At the MACE-MPA-0 (machine-learned potential) level, ε-tricobalt nitride (-0.75% [0001] uniaxial strain) (remark: without LO-TO splitting) shows a maximum zone-center phonon frequency (no LO-TO splitting) of 434 1/cm.